Computed values

- OH-terminated amorphous SiO$_{2}$ (4.1 OH nm⁻²), band of the rock of CH2 bonded to C and N (mixed with the rock of CH3 bonded to C; one mode per cell) at the reacting site after the step (O)2Hf(NEtMe)2* + H2O → (O)2Hf(NEtMe)(OH)* + HNEtMe (earlier: Hf(NEtMe)4 binds at O-H and loses NEtMe as HNEtMe, then the grafted group loses NEtMe as HNEtMe to another O-H), in-plane cell area of 1.5 nm²: r2SCAN+rVV10 (remark: not checked against measurements; one small patch, and a learned potential made the glass; the product may have lower forms) IR intensity per cell with the field normal to the surface 0.0 km/mol
- fluorinated monoclinic HfO2(001), with 7.6 bridging F per nm², then modified (added HF: 0.9 per nm²), recoil ejection of HfF3 from the surface, kick along the outward normal to the group HfF3 as a whole with ligands that it shared with its neighbours, which has 4 Hf-O and 2 F-Hf bonds to the surface and whose Hf lies 1.74 Å below the highest atom, 1.06 nm² cell at 0 K: r²SCAN (remark: not checked against measurements) energy cost of removing a neutral HfF$_{3}$ group with both fragment and surface held rigid 13.93 eV
- (001)-oriented anatase TiO$_{2}$ after surface hydroxylation (4.7 × 10¹⁴ terminal OH groups/cm²), surface Ti atom (bonded to 6 O; 1.5 Å below the adsorbate-free surface's top heavy atom) beside intact adsorbed EtCOOH, adsorption density 0.78 nm⁻²: r2SCAN+rVV10 (remark: the real surface's full reconstruction is left out) shortest Ti–O bond 1.71 Å, maximum Ti–O bond length 2.58 Å
- rhombohedral barium titanium oxide [No. 160], Mo$_{Ti}$: DD-RSH-CAM shortest Mo–O bond length, q = -1 2.11 Å, Mo displacement from the ideal lattice site, charge state -1 0.15 Å, shortest Mo–O bond length, q = -2 2.09 Å, Mo displacement from the ideal lattice site, charge state -2 0.15 Å
- ferroelectric LiTaO3 [R3c], Ba on Ta's site: HSE06 (remark: the host's gap is unsure) (3+/+) level relative to the valence band maximum 1.60 eV, (3+/+) level's depth below the conduction band minimum 3.83 eV, (+/−) level relative to the valence band maximum 1.69 eV, (+/−) level's depth below the conduction band minimum 3.74 eV, (−/3−) level relative to the valence band maximum 2.25 eV, (−/3−) level's depth below the conduction band minimum 3.18 eV
- Sn_n (n = 5) on O-precovered W(110) (½ ML O in threefold hollows, 2×1 periodicity), most stable configuration found, no reaction with the surface: RPBE (remark: the same calculation in r2SCAN+rVV10 missed its lab check; the flat form isn't level) binding energy per atom relative to isolated adatoms (positive = bound) -0.11 eV, E$_{bind}$ per atom, free-atom reference (positive = stable) 2.71 eV, fragmentation energy, N → 3 + 2 atoms, both fragments adsorbed -0.45 eV
- iridium (Ir) [No. 225], cleavage fracture on a (111) plane decorated with Hf_Ir substitutional defects, Γ_Hf = 3.91 nm⁻² (1 per 4 primitive 2D cells), cell charge q = 0, cleaved between atomic planes spaced by 2.22 Å: r²SCAN (remark: not checked against measurements) relaxed work of separation W$_{sep}$ (both surfaces combined) 5.00 J/m^2
- hydrogen-terminated silicon (110) with one Si-H bond per top-layer atom, etch step (*Si)(*SiH)2Si• + CH2F2(g) → (*Si)(*SiH)2SiF + CH2F(g) (the dangling bond taking F from CH2F2), simulation cell of 1.25 nm²: RPBE//r2SCAN+rVV10 (remark: r2SCAN+rVV10 missed its lab check on barriers; semilocal DFT tends to lower or remove radicals' barriers) E$_{act}$ (adsorbed reactants → TS) 0.93 eV, ΔE‡ measured from the separated reactants 1.02 eV, E$_{a}$,rev (from adsorbed products) 1.40 eV, overall activation barrier including desorption (largest uphill energy difference from any state to a later one) 1.02 eV
- β-Si3N4(0001) with 6.0 NH2 and 6.0 NH per nm², band of the N-H stretch of weakly hydrogen-bonded NH bonded to two Si (3 modes per cell) at the reacting site before the step N-H* + HfBr4 → N-HfBr3* + HBr, 1.5 nm² cell: PBEsol (remark: not checked against measurements) IR intensity per cell with the field normal to the surface 56 km/mol
- uncovered (111) face of copper, surface Cu atom (bonded to H and 9 Cu, and to Al of the adsorbate; 0.1 Å above the adsorbate-free surface's top heavy atom) beside the adsorbed product of the step AlHMe2 → AlMe2* + H*, adsorption density 1.14 nm⁻²: r2SCAN+rVV10 (remark: the product may have lower forms) length of the Cu–H bond 1.72 Å, minimum Cu–Cu bond length 2.51 Å, length of the longest copper–copper bond 2.58 Å, surface–adsorbate Cu–Al bond length 2.63 Å
- α-aluminium oxide, Rh$_{Al}$, charge -2, spin 1, about C3 symmetry, nucleus: Al with 6 O at 1.91 to 1.93 Å, 2.66 Å from the atom with the most spin: r2SCAN on HSE06 geometries (remark: the isotropic part lacks core polarization) ²⁷Al isotropic hyperfine coupling constant -2.83 MHz, ²⁷Al dipolar hyperfine coupling b (A$_{∥}$ = a$_{iso}$ + 2b) 0.78 MHz
- stepped Ta(110) surface with a single Fe adatom at a close-packed step: transition-state theory on PBEsol (remark: the same calculation in r2SCAN+rVV10 missed its lab check on barriers) terrace hopping rate per path at 25 °C 4300 s⁻¹, terrace hopping rate per path at 100 °C 250000 s⁻¹, terrace hopping rate per path at 250 °C 2.6e+07 s⁻¹, terrace hopping rate per path at 400 °C 3.3e+08 s⁻¹
- amorphous In-Ga-O with In:Ga = 1:2, O atom (neighbours Ga at 1.86 Å (which has 4 O), Ga at 1.98 Å (4 O), In at 2.14 Å (6 O); 3.08 Å from the defect) at an O vacancy holding one H (charge 0; as H on metal; the missing O was bonded to 1 In and 2 Ga; nearest metals Ga at 1.7 Å, Ga at 1.9 Å, Ga at 3.0 Å, Ga at 3.2 Å and In at 3.3 Å): r²SCAN (remark: not checked against measurements; a learned potential made the glass; it may ionize in a larger cell; this form is never the stable one in HSE06) ¹⁷O isotropic hfcc -86.0 MHz, oxygen-17 principal hyperfine parameter A of smallest magnitude -72.0 MHz, ¹⁷O hyperfine principal value (intermediate in magnitude) -72.0 MHz, oxygen-17 principal hyperfine parameter A of largest magnitude -114 MHz
- HfO$_{2}$ on InGaZn$_{4}$O$_{7}$ (both amorphous), Hf atom (bonded to 5 O at 1.96 to 2.32 Å and 1 N at 2.31 Å; bonded to the added N; 0.5 Å into the amorphous HfO2 from the interface) at an O vacancy with added N (charge +2; spin moment 1 μB; 0.6 Å into the amorphous HfO2 from the interface) in a stack: HSE06 ΔSCF (remark: atoms' shifts narrowly missed their lab check; one small model of the interface; the mean of any spin-split line; includes a wider rearrangement of the stack; the frozen core made Hf's shifts 21% too large in test molecules) Hf 4f BE shift (reference: mean peak position inside the amorphous HfO$_{2}$, defect absent) -0.05 eV
- CaAu$_{2}$ [No. 74], no grain boundaries, completely diffuse surface scattering, orientation average: r2SCAN + SOC + a Boltzmann size-effect model (remark: not checked against measurements; its bulk resistivity comes from a calculation that missed its lab check) 295 K resistivity of a 5 nm-thick film 30.7 μΩ cm, 295 K resistivity of a 10 nm-thick film 22.5 μΩ cm, 295 K resistivity of a 20 nm-thick film 18.1 μΩ cm, 295 K resistivity of a 50 nm-thick film 15.4 μΩ cm
- H interstitial in amorphous In-Sn-Zn-O (In:Sn:Zn = 3:1:2), mean across sites: HSE06 (relaxed in HSE06) + transition-state theory with r2SCAN prefactors (remark: a learned potential made the glass; not checked against measurements; only 5 of 18 sites gave a value; in r2SCAN it would probably ionise first at some sites; a larger cell would probably lower r2SCAN's barrier at most sites) log10 of the rate in Hz at 100 °C for the lowest-barrier hop that takes H off a metal and into a hydroxyl, charge -1 4.5, log10 of the rate in Hz at 250 °C for the lowest-barrier hop that takes H off a metal and into a hydroxyl, charge -1 6.9, log10 of the rate in Hz at 400 °C for the lowest-barrier hop that takes H off a metal and into a hydroxyl, charge -1 8.3